Calculations on the (010) surface of Ga3Al2P4Sb (Imm2) (7.9 Å film) with HSE06 yield an electron affinity χ of 4.0 eV.
With r2SCAN+SOC, we obtain for a neutral missing Ag atom (8-fold site) in SrAg₃Al₂ (Cmcm) (24-atom supercell, elemental reference states) (remark: doubtful: it includes the strain energy of another functional's geometry) a formation enthalpy of 1.0 eV.
With PBEsol, we obtain for the CoCu₃Al₅(100) surface (I-4m2) (film thickness 6.0 Å) a surface energy of 1.1 J m⁻².
With HSE06, we obtain for the (001) surface of CeAgSi2 (Cmcm) (8.3 Å film) a net magnetic moment μ of 0.3 μB per atom.
Calculations on ordered Ca₃Sn₀.₅Si₀.₂₅Ge₀.₂₅O (Pmm2) with HSE06 yield a ΔH_mix relative to Ca₆SnGeO₂ (Pmma) and Ca₆SnSiO₂ (Pmma) of 0.015 meV per atom.
With WC+SOC, we obtain for the SnTe₃(110) surface (P4/mmm) (film thickness 18.9 Å) a N(E) within ~0.2 eV of EF of 0.479 states/eV per atom.
Calculations on Zn-site Ti in chalcopyrite ZnGeAs₂ (substituted fraction x = 1/8) with PBEsol yield a cell spin magnetic moment of 1.926 μB and a highest spin magnetic moment among all atomic sites of 1.055 μB.
With LDA, we obtain for the MgAgBi(001) surface (P4/nmm) (film thickness 6.9 Å) a N(E) within ~0.2 eV of EF of 0.332 states/eV per atom.
With PBEsol, we obtain for Co-site Bi (site 1 of 2) in tavorite-type LiCoSO₄F (substituted fraction x = 1/4) a cell spin magnetic moment of 8 μB and a highest spin magnetic moment among all atomic sites of 2.375 μB.
With r2SCAN+SOC, we obtain for AuCu₆Sn₅ (P-6m2) a N(E) within ~0.4 eV of EF of 0.355 states/eV per atom.
With EAM (force field), we obtain for the (11-20) surface of Ti4CuAl3 (R3m) (4.3 Å film) a surface energy of 1.4 J m⁻².
Calculations on the YNi₂In(10-10) surface (P6₃/mmc) (film thickness 11.3 Å) with HSE06 yield a N(E) within ~0.2 eV of EF of 0.561 states/eV per atom.
Calculations on Ag₂HgSiS₄ (Pmn2₁) with PBEsol yield an enthalpy of formation of -0.4 eV/atom.
With r2SCAN+D4, we obtain for Br-site Cl in RbZn₂BO₃Br₂ (R32) (substituted fraction x = 1/8) a substitution energy E_sub of -0.3 eV.
With PET-OMat-S (machine-learned potential), we obtain for Ag₃Al₅ (P4/mmm) a compression modulus of 81 GPa.
With PBEsol, we obtain for a neutral Cr self-interstitial in Ta₄Cr₂C₃ (P3m1) (36-atom supercell, elemental reference states) a formation enthalpy of 3.9 eV.
Calculations on the (10-10) surface of Mg3Ag2Ga4Al2 (P-3m1) (7.6 Å film) with LDA yield a vacuum work function of 4.5 eV.
With MACE-MPA-0 (machine-learned potential), we obtain for the Nb₆Mo₅Ru(001) surface (Immm) (film thickness 13.5 Å) a surface energy of 2.6 J m⁻².
Calculations on a neutral O vacancy (next to 5 Li and 1 Ta) in Li3TaO4 (I-43m) (32-atom cell, from the pure elements) with SevenNet-l3i5 (machine-learned potential) yield a formation enthalpy of 6.6 eV.
Calculations on the MnOF₂(010) surface (P2₁/c) (film thickness 4.9 Å) with HSE06 yield an electron affinity χ of 5.1 eV.
Calculations on the Pd₂TeSe₆(0001) surface (P-31m) (film thickness 4.8 Å) with HSE06 (remark: doubtful: this k-mesh is coarse for a metal) yield a VBM depth below vacuum of 5.7 eV.
Calculations on the ordered Ga₀.₈Al₀.₂P₀.₆As₀.₄(11-20) surface (R3m) (film thickness 5.9 Å) with PBEsol yield a VBM depth below vacuum of 5.3 eV.
Calculations on a neutral Se vacancy (site 3 of 6) in TiMo2Se6 (P3m1) (36-atom cell) with r²SCAN yield a N(E) within ~0.4 eV of EF of 0.243 states/eV per atom.
Calculations on Cu₈Sn (I4/mmm) with r2SCAN+D3(BJ) yield a calculated VBM–CBM gap of 0.0 eV.
With MACE-MPA-0 (machine-learned potential), we obtain for Hf3MoRu2 (P4/mmm) a lowest Γ-point phonon frequency excluding acoustic modes (imaginary reported as negative) of 66.82 cm-1.
Calculations on a slab model of the (10-10) surface of MgScCu₂ (around 11 Å in thickness, indices relative to the ordered structure's axes, outermost Cu exchanged for Pd) with PBEsol yield a vacuum work function of 3.8 eV.
Calculations on H2CuFe2As2O10 (P-1) with WC (remark: not the ground state; doubtful) yield a highest spin magnetic moment among all atomic sites of 4.026 μB.
With optPBE-vdW, we obtain for Ti₂Ir₅Rh (I4/mmm) an enthalpy of formation of -0.7 eV/atom.
With HSE06, we obtain for the Fe₃As(10-10) surface (P6₃/mmc) (film thickness 13.0 Å) a N(E) within ~0.2 eV of EF of 0.290 states/eV per atom, a spin polarization around the Fermi energy of -21.41 % and a highest spin magnetic moment among all atomic sites of 3.070 μB.
Calculations on Ca₃ZnO (R-3m) with mTASK yield a N(E) within ~0.4 eV of EF of 0.432 states/eV per atom.
Calculations on Ca substituting for Hf in HfO2 (Pca21) (1 in 8) with vdW-DF-C09 (remark: doubtful: it includes the strain energy of another functional's geometry) yield a substitution energy E_sub of 6.3 eV.
With r2SCAN+SOC, we obtain for Cu₃SbTe₄ (I-42m) a N(E) within ~0.4 eV of EF of 0.336 states/eV per atom.